Simulation summary

DFT (r2SCAN) gives the (1 1 0) face of Nb$_3$MoRu$_2$ [P4/mmm, no. 123] (film thickness 4.5 Å) a vacuum work function of 4.37 eV.
HISS gives the (001) surface of Ir5Rh4 [Immm] (17.1 Å film) a vacuum work function of 5.78 eV.
DFT (PBEsol) predicts that the (110) surface of MoO2 [Fm-3m] (8.7 Å film) has a vacuum work function of 3.85 eV. Experimentally, MoO2 (P21/c) has a work function of 5.9 eV (photoemission spectroscopy).
DFT (PBEsol) gives the (10$\bar{1}$0) face of Ti$_6$ZnTe$_2$ [P$\bar{6}$2m, no. 189] (film thickness 6.1 Å) a vacuum work function of 3.67 eV.
HSE12s predicts that the (0 1 0) face of Hf$_4$NbC$_2$N$_3$ [Cm, no. 8] (film thickness 9.0 Å) has a vacuum work function of 2.41 eV.
DFT (r2SCAN) predicts that the (1 0 0) face of WCrB [Immm, no. 71] (film thickness 6.1 Å) has a vacuum work function of 4.39 eV.
optB86b-vdW predicts that a (110)-oriented slab of NbMnCoGa (thickness t ≈ 10 Å) has a vacuum work function of 4.71 eV.
hybrid DFT (HSE06) predicts that the (10$\bar{1}$0) face of In$_5$Bi [R32, no. 155] (film thickness 6.6 Å) (remark: doubtful: the cells may differ in a second way, such as a distortion that only some of them made, so their differences needn't come from the stated change) has a vacuum work function of 3.93 eV.
DFT (PBEsol) gives the (1 0 0) face of Ca$_2$CuFeO$_3$Se [P4/nmm, no. 129] (film thickness 5.7 Å) a vacuum work function of 3.46 eV.
DFT (PBEsol) gives the (110) surface of Sc5Pt4Ga [P4/mmm] (7.0 Å film) a vacuum work function of 3.86 eV.
hybrid DFT (HSE06) predicts that the (1 1 0) face of La$_2$IrPd [Fm$\bar{3}$m, no. 225] (film thickness 10.1 Å) has a vacuum work function of 2.64 eV.
r²SCAN+D3(BJ) predicts that the (1 1 0) face of PdCuZnAl [P4mm, no. 99] (film thickness 12.9 Å) has a vacuum work function of 4.76 eV.
BEEF-vdW gives the (0 1 0) face of La$_3$Co$_2$Ge$_4$ [C2/m, no. 12] (film thickness 6.2 Å) a vacuum work function of 3.50 eV.
HISS predicts that a (110) film of ThSb (about 11 Å thick, with Gd for the outermost Th) has a vacuum work function of 3.95 eV.
r²SCAN+D3(BJ) predicts that the (1 0 0) face of IrGe [Pnma, no. 62] (film thickness 13.9 Å) has a vacuum work function of 4.86 eV.
DFT (r2SCAN) gives the (010) surface of TiNiAl6 [C2/m] (7.8 Å film) a vacuum work function of 4.28 eV.